Calculated properties

crystal	symmetry	system	theory	remark	result
amorphous SiO2 between TaN(001) electrodes with 4.0 more O per nm²	-	N atom (bonded to 5 Ta at 2.03 to 2.17 Å; 3.2 Å from the defect's centre; 2.7 Å into the electrode from the electrode's outer plane) at interstitial O (3.3 Å into the electrode from the electrode's outer plane) in a stack	PBEsol ΔSCF on r2SCAN geometries	atoms' shifts narrowly missed their lab check; one small model of the interface; includes a wider rearrangement of the stack	core-level N 1s binding-energy shift (relative to the same atom without the defect) -1.28 eV; initial-state part of the N 1s shift (relative to the same atom without the defect) -1.34 eV; final-state (screening) part of the N 1s shift (relative to the same atom without the defect) 0.06 eV
product complex of the gas-phase protolysis Ru(C2H5)Cp(CO)2 + HBr → Ru(C2H5)Br(CO)2 + CpH	-	S = 0	ωB97M-V//ωB97X-D3(BJ)	not checked against measurements	enthalpy at 298 K relative to the separated reactants -6.5 kJ/mol
a shorted capacitor of polar (Pca21) HfO2 (001) between Mo(110) electrodes	-	8 cation planes thick, bcc Mo strained to fit the film, abrupt single-domain model, polarization counted from cubic fluorite	r2SCAN+rVV10	this method missed its lab check; includes any change in the interface's bonding	change in the electron barrier on polarization switching (pointing away from the electrode minus toward it) -0.44 eV; effective screening length -0.033 Å
the reaction HCHO* → CH2* + O* on Rh(111) precovered with 2.5 Me-amd per nm²	-	1.57 nm² cell, Me-amd: N,N'-dimethylacetamidinate	harmonic transition-state theory on rev-vdW-DF2	this method missed its lab check on clean surfaces' barriers	log10 of the forward rate constant in s⁻¹ (200 °C) 1.4; log10 of the forward rate constant in s⁻¹ (300 °C) 3.4; log10 of the forward rate constant in s⁻¹ (400 °C) 4.9; log10 of the backward rate constant in s⁻¹ (300 °C, per site at unit coverages) 0.7
amorphous In-Zn oxide (In:Zn = 1:2)	-	H atom (neighbours Zn at 1.66 Å (which has 3 O), Zn at 1.82 Å (3 O), Zn at 2.21 Å (3 O); nearest O at 2.81 and 2.91 Å) at an O vacancy holding one H (charge +1; as H on metal; the missing O was bonded to 4 Zn; nearest metals Zn at 1.8 Å, Zn at 1.8 Å, Zn at 2.0 Å, Zn at 2.4 Å and Zn at 3.1 Å)	HSE06 on r2SCAN geometries	such values missed their lab check, which had only other elements; a learned potential made the glass	quadrupole coupling C_Q of ²H 0.055 MHz; field-gradient asymmetry η 0.42
tetragonal WSi2	I4/mmm, tetragonal	nitrogen trapped by the tungsten vacancy, N coordinated by 4 Si	r2SCAN+rVV10 on rescaled r2SCAN geometries	not checked against measurements	binding energy of interstitial N to the vacancy (positive if they attract, without zero-point energy) 2.71 eV; binding energy of interstitial N to the vacancy (positive if they attract, with zero-point energy from r2SCAN) 2.73 eV
diamond cubic Si	Fd-3m	S on Si's site next to Te on Si's site, charge +2, C3v symmetry	DFT-r2SCAN	-	mean distance from S to 3 Si neighbours (for the defect's S, 64-site cell, one k-point) 2.284 Å; net spin moment 0 μB
amorphous In-Zn mixed oxide with a molar In-to-Zn ratio of 1:5	-	O atom (bonded to 1 In and 3 Zn; 3.97 Å from the defect) at an O vacancy holding two H (charge +2; as one H on metal and a hydroxyl; the missing O was bonded to 2 In and 2 Zn; nearest metals Zn at 1.8 Å, In at 2.4 Å, In at 2.4 Å, Zn at 2.8 Å and Zn at 3.6 Å)	HSE06 on r2SCAN geometries	such values missed their lab check; a learned potential made the glass	quadrupole coupling C_Q of ¹⁷O 1.97 MHz
V_O + N near the interface of a-HfO2 on a-SiO2	-	a-HfO2 side of interface 1, d = 0.3 Å	DFT-HSE06	one site in one model; not checked against measurements	binding energy (positive if bound) relative to a free N atom (charge +1 before and after) 4.19 eV; binding energy (positive if bound) relative to a free N atom (charge 0 before and after) 4.85 eV; binding energy (positive if bound) relative to a free N atom (Fermi level at the CBM of amorphous HfO2) 8.83 eV
cubic ordered In0.25Al0.75P	P-43m, cubic	magnesium interstitial defect, chemically ordered alloy	DD-RSH-CAM	this charge state isn't settled	distance from the Mg atom to its nearest neighbour, P (charge 0) 2.34 Å
amorphous mixed oxide of indium, gallium and zinc in the atomic proportions 1:3:2	-	In atom (bonded to 5 O and 1 H; to 5 O without the defect; 2.10 Å from the defect) at interstitial H (charge -1; as H on metal; nearest metals Ga at 1.8 Å, In at 2.1 Å, Ga at 2.5 Å, Zn at 2.6 Å and Ga at 2.6 Å)	DFT-r2SCAN	such values missed their lab check, which had only other elements; a learned potential made the glass; usually not the lowest form at this charge	quadrupole coupling C_Q of ¹¹⁵In 282 MHz; field-gradient asymmetry η 0.60
hydroxylated anatase TiO2(001), with 4.7 terminal OH per nm²	-	reaction OH* + MeSO3H → O3SMe* + H2O (surface group's replacement), 1.28 nm² cell	rev-vdW-DF2//r2SCAN+rVV10	not checked against measurements; a higher saddle may lie on the way; the saddle covers only a later part of the step; the saddle covers only part of the step	reverse barrier (from the adsorbed products) 0.08 eV
oxygen interstitial close to the amorphous ZrO2/amorphous Al2O3 interface	-	located 0.9 Å inside the amorphous Al2O3 layer from interface 1, coordinated by 2 Al + 1 Zr at charge +2 and by 3 Al at charge -2, Fermi level set to the amorphous ZrO2 VBM, chemical potential from the O2 molecule	DFT-r2SCAN	one site in one model; the defect moves or rebonds away from this site; not converged with the cell's size; not checked against measurements	formation energy (charge +1) -0.16 eV
amorphous In-Ga mixed oxide with a molar In-to-Ga ratio of 1:5	-	O atom (bonded to 3 Ga; 3.25 Å from the defect) at an O vacancy holding one H (charge +1; as H on metal; the missing O was bonded to 3 Ga; nearest metals Ga at 1.7 Å, Ga at 2.1 Å, Ga at 2.2 Å, Ga at 3.4 Å and Ga at 3.6 Å)	LAK on r2SCAN geometries	such values missed their lab check; a learned potential made the glass; the structure isn't a minimum in HSE06	quadrupole coupling C_Q of ¹⁷O -3.60 MHz
amorphous mixed oxide of indium, gallium and zinc in the atomic proportions 10:1:1	-	Ga atom (neighbours O at 1.80, 1.82, 1.87 and 1.87 Å; nearest metal Zn at 3.03 Å), defect-free, melt-quenched sample 6	LAK ΔSCF on r2SCAN geometries	not checked against measurements; a learned potential made the glass	core-level Ga 2p binding-energy shift (relative to its element's mean in the defect-free film) -0.27 eV
hexagonal La2O3	-	cobalt incorporated on the lanthanum sublattice, spin state with total moment 4 μB for defect charge 0 and 3 μB for defect charge -1	r2SCAN + one-dimensional multiphonon theory with HSE06 coupling	depends on where the coupling is taken; such values missed their lab check badly, and real capture can be far faster	direct multiphonon capture cross-section at 300 K (electron capture at charge 0) 5.4e-20 cm²
reaction cyclo[CCCHCHCH]* → CCHCHCHC* on Al-terminated D023-ZrAl3(110)	-	-	optB88-vdW//rev-vdW-DF2	not checked against measurements	reaction energy (each species adsorbed separately) 0.51 eV
clean (-111)-oriented monoclinic HfO2 surface	-	C atom (in C9H17N2Zr; bonded to H, 2 C and Zr; one of 5 alike) of the adsorbed product of the step ZrCp(NMe2)3 → Zr(C5H5)(NMe2)2* + NMe2*, coverage 0.76 × 10¹⁴ cm⁻²	PBEsol ΔSCF on r2SCAN+rVV10 geometries	not checked against measurements; the product may have lower forms	core-level C 1s binding-energy shift (relative to C bonded to H, 2 C and Zr in gaseous ZrCp(NMe2)3) 0.35 eV
β-Si3N4(0001) with 6.0 NH2 and 6.0 NH per nm²	-	C atom (in C5CrO5; bonded to O and Cr; one of 5 alike) of the adsorbed product of the step Cr(CO)6 → Cr(CO)5* + CO, coverage 0.67 per nm²	r2SCAN on r2SCAN+rVV10 geometries	the product may have lower forms; less sure, as electrons probably drifted into a level that the hole pulls down	Bader charge of C (with the core hole, counting its charge) 0.34 e; adsorbate's gain of Bader electrons with the core hole (which overstates the charge transfer) 0.15
amorphous Ga-Zn mixed oxide with a molar Ga-to-Zn ratio of 1:2	-	O atom (bonded to 1 Ga and 2 Zn at 1.87 to 1.92 Å), defect-free, melt-quenched sample 5	DFT-r2SCAN	such values missed their lab check; a learned potential made the glass	quadrupole coupling C_Q of ¹⁷O 4.67 MHz; field-gradient asymmetry η 0.32
wurtzite AlN	-	hydrogen–magnesium defect pair (H_i–Mg_Al), spin state with total moment 0 μB for defect charge 0 and 1 μB for defect charge -1, metastable form of the defect at charge -1	DFT-HSE06	one charge is never the lowest (negative U); one vibration describes it poorly; such barriers missed their lab check, and real ones can be far lower	classical capture barrier from the configuration-coordinate curves (hole capture at charge -1) 0.49 eV
gas-phase protolysis SiH3N(CH3)2 + HN(CH3)2 → SiH2(N(CH3)2)2 + H2	-	-	ωB97X-D3(BJ)	-	Si-N distance (new bond in the first product) 1.71 Å; Si-N Mayer bond order (new bond in the first product) 1.12; Hirshfeld charge on the Si in the first product 0.38 e; H-H distance (new bond in the second product) 0.76 Å; H-H Mayer bond order (new bond in the second product) 1.00
RhAl(110)/w-AlN(0001)/RhAl(110) heterostructure under short-circuit boundary conditions	-	8 cation planes thick, CsCl-type RhAl strained to fit the film, abrupt single-domain model, polarized from bottom to top, with one N vacancy in the outermost layer at the top interface, one per 83 Å², neutral cell, planes counted from the interface that the polarization points away from	r2SCAN+rVV10	not checked against measurements; the electrode is strained by up to 6.4%	out-of-plane polar cation-anion offset in cation plane 1 0.57 Å; out-of-plane polar cation-anion offset in cation plane 2 0.58 Å; out-of-plane polar cation-anion offset in cation plane 3 0.58 Å; out-of-plane polar cation-anion offset in cation plane 4 0.58 Å; out-of-plane polar cation-anion offset in cation plane 5 0.58 Å; out-of-plane polar cation-anion offset in cation plane 6 0.58 Å
interstitial Bi in amorphous ZrB2	-	optimized from starting points in the largest free-volume pockets, avg. over sites	RPBE on r2SCAN geometries	the same calculation in r2SCAN missed its lab check; a learned potential made the glass; some hops end in hardly any well; single hops understate the barrier to diffusion	barrier of the easiest single hop 3.20 eV; solution energy at the easiest hop's saddle (against bulk Bi) 6.26 eV